crystal	space group	system	functional	remark	result
clean (100) surface of germanium with p(2×2) ordering of buckled dimers	-	C atom (bonded to H and 2 C; one of 4 alike) of intact adsorbed benzene, coverage 0.78 per nm²	r2SCAN on r2SCAN+rVV10 geometries	-	Bader atomic charge q(C) in the electronic ground state -0.11 e; QTAIM charge of C in the presence of the core hole, including the hole's charge -1.24 e; extra electrons in the adsorbate's Bader volumes with the core hole relative to the ground state (overestimate of charge transfer) 0.41
bare GaN(10-10)	-	C atom (in C8H13Pt; bonded to H and 2 C; one of 2 alike) of reacted Pt(MeCp)Me3 (split into C8H13Pt (on Ga and N) and CH3 (on Ga)), coverage 1.01 per nm²	r2SCAN on r2SCAN+rVV10 geometries	other products may be lower	Bader atomic charge q(C) in the electronic ground state -0.27 e; QTAIM charge of C in the presence of the core hole, including the hole's charge -1.24 e; extra electrons in the adsorbate's Bader volumes with the core hole relative to the ground state (overestimate of charge transfer) 0.32; full span of initial-state C 1s XPS shifts within the set of like atoms (highest − lowest) 0.27 eV
bare monoclinic HfO2(001)	-	C atom (bonded to H, 2 C and Co; one of 5 alike) of intact adsorbed CoCp(CO)2, coverage 0.95 per nm²	r2SCAN on r2SCAN+rVV10 geometries	the surface is metastable, as it has a lower form; a bond of the surface opens; less sure, as electrons probably drifted into a level that the hole pulls down	QTAIM charge of C in the presence of the core hole, including the hole's charge -1.26 e; extra electrons in the adsorbate's Bader volumes with the core hole relative to the ground state (overestimate of charge transfer) 0.28
hydroxylated α-cristobalite SiO$_2$(101) (single silanols, 4.9 OH/nm²)	-	C atom (in C3H9O4Si; bonded to 3 H and O; one of 2 alike) of the adsorbed product of the step O-SiMe2(OMe)* + O3 → O-SiMe(OMe)(OOOMe)* (earlier: SiMe2(OMe)2 binds at O-H and loses OMe as MeOH), coverage 0.61 per nm²	r2SCAN on r2SCAN+rVV10 geometries	the product may have lower forms	Bader atomic charge q(C) in the electronic ground state 0.40 e; QTAIM charge of C in the presence of the core hole, including the hole's charge -0.61 e; extra electrons in the adsorbate's Bader volumes with the core hole relative to the ground state (overestimate of charge transfer) 0.05; full span of initial-state C 1s XPS shifts within the set of like atoms (highest − lowest) 0.22 eV
bare TiSi$_2$ (001) substrate (C54 phase)	-	C atom (bonded to 3 H and Si; one of 3 alike) of intact adsorbed SiMe3(OMe), coverage 0.64 per nm²	r2SCAN on r2SCAN+rVV10 geometries	the thin slab distorts; the surface is metastable, as it has a lower form; at best metastable, as a reacted form is lower; a bond of the surface opens; the hole is probably overscreened in this small cell	QTAIM charge of C in the presence of the core hole, including the hole's charge -1.46 e; extra electrons in the adsorbate's Bader volumes with the core hole relative to the ground state (overestimate of charge transfer) 0.30
hydroxylated w-ZnO(0001) with a bridging OH coverage of 5.6 nm⁻²	-	C atom (in C2H5; bonded to 2 H and C, and to Zn of the surface) of reacted ZnEt2 (split into C2H5Zn (on O) and C2H5 (on Zn)), coverage 0.92 per nm²	r2SCAN on r2SCAN+rVV10 geometries	the slab has an unscreened polarization field; other products may be lower	Bader atomic charge q(C) in the electronic ground state -0.22 e; QTAIM charge of C in the presence of the core hole, including the hole's charge -1.11 e; extra electrons in the adsorbate's Bader volumes with the core hole relative to the ground state (overestimate of charge transfer) 0.38
bare Co(0001) surface	-	C atom (bonded to H and 2 C, and to Co of the surface; one of 2 alike) of intact adsorbed RuCp2, coverage 1.19 per nm²	r2SCAN on r2SCAN+rVV10 geometries	partly dissociated, with a bond stretched by over 18%; at best metastable, as a reacted form is lower	Bader atomic charge q(C) in the electronic ground state -0.11 e; QTAIM charge of C in the presence of the core hole, including the hole's charge -1.20 e; extra electrons in the adsorbate's Bader volumes with the core hole relative to the ground state (overestimate of charge transfer) 0.92; full span of initial-state C 1s XPS shifts within the set of like atoms (highest − lowest) 0.32 eV
bare W(110) surface	-	C atom (in C2H6Al; bonded to 3 H and Al) of the adsorbed product of the step AlHMe2 → AlMe2* + H*, coverage 0.88 per nm²	r2SCAN on r2SCAN+rVV10 geometries	the product may have lower forms	Bader atomic charge q(C) in the electronic ground state -0.71 e; QTAIM charge of C in the presence of the core hole, including the hole's charge -1.35 e; extra electrons in the adsorbate's Bader volumes with the core hole relative to the ground state (overestimate of charge transfer) 0.68
clean hexagonal La$_2$O$_3$(0001)	-	C atom (bonded to 3 H and Si; one of 3 alike) of intact adsorbed SiMe3Cl, coverage 0.83 per nm²	r2SCAN on r2SCAN+rVV10 geometries	at best metastable, as a reacted form is lower	Bader atomic charge q(C) in the electronic ground state -0.72 e; full span of initial-state C 1s XPS shifts within the set of like atoms (highest − lowest) 0.11 eV
Mo(110) with half a monolayer of O adsorbed at three-fold hollows in a (2×1) pattern	-	C atom (in CH3; bonded to 3 H, and to 3 Mo of the surface) of the adsorbed product of the step InMe3 → InMe2* + Me*, coverage 0.89 per nm²	r2SCAN on r2SCAN+rVV10 geometries	the product may have lower forms	Bader atomic charge q(C) in the electronic ground state -0.55 e; QTAIM charge of C in the presence of the core hole, including the hole's charge -1.26 e; extra electrons in the adsorbate's Bader volumes with the core hole relative to the ground state (overestimate of charge transfer) 0.56
4H-SiC	-	pair made of Si-site As and an interstitial F atom, 4H polytype, charge 0, on the Si site with 4 C at 1.88 to 1.89 Å	r²SCAN	-	mean QTAIM charge q(C) of 2 atoms 1.7 Å from the centre of the defect -2.17 e; mean QTAIM charge q(Si) of 2 atoms 2.2 Å from the centre of the defect 2.76 e; Q_C (Bader, single atom at r = 2.5 Å from the defect centre) -2.69 e; mean QTAIM charge q(Si) of 2 atoms 2.6 Å from the centre of the defect 2.71 e; Q_C (Bader, single atom at r = 2.7 Å from the defect centre) -2.25 e; Q_C (Bader, single atom at r = 2.8 Å from the defect centre) -2.67 e
hydroxylated α-Al$_2$O$_3$(0001) slab carrying 15.3 bridging OH groups per square nanometer of surface	-	C atom (bonded to 3 H and O; one of 4 alike) of intact adsorbed Ti(OMe)4, coverage 0.73 per nm²	r2SCAN on r2SCAN+rVV10 geometries	-	Bader atomic charge q(C) in the electronic ground state 0.52 e; QTAIM charge of C in the presence of the core hole, including the hole's charge -0.56 e; extra electrons in the adsorbate's Bader volumes with the core hole relative to the ground state (overestimate of charge transfer) 0.09; full span of initial-state C 1s XPS shifts within the set of like atoms (highest − lowest) 0.10 eV
TiAlN2	I41/amd	C trapped at a vacancy of Al, C next to 1 N, host N displaced off the lattice sites	r²SCAN	-	q$_{Bader}$(C) -0.24 e; V$_{Bader}$(C) 8.6 Å³
bare Ru(0001) surface	-	C atom (bonded to 2 H, C and P) of intact adsorbed BuPO3H2, coverage 0.63 per nm²	r2SCAN on r2SCAN+rVV10 geometries	-	Bader atomic charge q(C) in the electronic ground state -0.66 e; QTAIM charge of C in the presence of the core hole, including the hole's charge -1.42 e; extra electrons in the adsorbate's Bader volumes with the core hole relative to the ground state (overestimate of charge transfer) 0.37
bare β-Si3N4(0001)	-	C atom (in C2H5; bonded to 3 H and C; one of 2 alike) of reacted GaEt3 (split into C2H5Ga (on N) and 2 × C2H5 (on Si)), coverage 0.67 per nm²	r2SCAN on r2SCAN+rVV10 geometries	the surface is metastable, as it has a lower form; other products may be lower	Bader atomic charge q(C) in the electronic ground state 0.03 e; QTAIM charge of C in the presence of the core hole, including the hole's charge -1.08 e; extra electrons in the adsorbate's Bader volumes with the core hole relative to the ground state (overestimate of charge transfer) 0.18
bare InP(110)	-	C atom (in CH3O; bonded to 3 H and O) of the adsorbed product of the step MeOH → OMe* + H* (MeOH dissociates at a bond to H), coverage 0.68 per nm²	r2SCAN on r2SCAN+rVV10 geometries	the product may have lower forms	Bader atomic charge q(C) in the electronic ground state 0.51 e; QTAIM charge of C in the presence of the core hole, including the hole's charge -0.54 e; extra electrons in the adsorbate's Bader volumes with the core hole relative to the ground state (overestimate of charge transfer) 0.20
dimerized Si(100) (2×1) with a monolayer of F, one on each dimer atom	-	C atom (bonded to 3 H and N; C-N 1.47 Å; one of 3 alike) of intact adsorbed HfCp(NMe2)3, coverage 0.85 per nm²	r2SCAN on r2SCAN+rVV10 geometries	partly dissociated, with a bond stretched by over 18%; at best metastable, as a reacted form is lower	Bader atomic charge q(C) in the electronic ground state 0.33 e; QTAIM charge of C in the presence of the core hole, including the hole's charge -0.81 e; extra electrons in the adsorbate's Bader volumes with the core hole relative to the ground state (overestimate of charge transfer) 0.16; full span of initial-state C 1s XPS shifts within the set of like atoms (highest − lowest) 0.38 eV
amorphous Ta$_2$O$_5$ with 4.7 OH groups/nm²	-	C atom (in C4H10AlO; bonded to 3 H and C; one of 2 alike) of the adsorbed product of the step O-H* + AlMe2(OiPr) → O-AlMe(OiPr)* + CH4, coverage 0.79 per nm²	r2SCAN on r2SCAN+rVV10 geometries	one small patch, and a learned potential made the glass; the surface is metastable, as it has a lower form; the product may have lower forms	Bader atomic charge q(C) in the electronic ground state 0.04 e; QTAIM charge of C in the presence of the core hole, including the hole's charge -1.08 e; extra electrons in the adsorbate's Bader volumes with the core hole relative to the ground state (overestimate of charge transfer) 0.06
bare Rh(111) surface	-	C atom (in CO; bonded to O, and to Rh of the surface) of reacted Cr(CO)6 (split into C4CrO4 (on Rh) and 2 × CO (on Rh)), coverage 1.01 per nm²	r2SCAN on r2SCAN+rVV10 geometries	other products may be lower	Bader atomic charge q(C) in the electronic ground state 1.00 e; QTAIM charge of C in the presence of the core hole, including the hole's charge 0.32 e; extra electrons in the adsorbate's Bader volumes with the core hole relative to the ground state (overestimate of charge transfer) 1.12
bare Ir(111) surface	-	C atom (bonded to H and 2 C, and to Ir of the surface; one of 4 alike) of intact adsorbed CoCp2, coverage 0.98 per nm²	r2SCAN on r2SCAN+rVV10 geometries	partly dissociated, with a bond stretched by over 18%; may be in another magnetic state	Bader atomic charge q(C) in the electronic ground state -0.07 e; QTAIM charge of C in the presence of the core hole, including the hole's charge -1.04 e; extra electrons in the adsorbate's Bader volumes with the core hole relative to the ground state (overestimate of charge transfer) 0.95; full span of initial-state C 1s XPS shifts within the set of like atoms (highest − lowest) 0.66 eV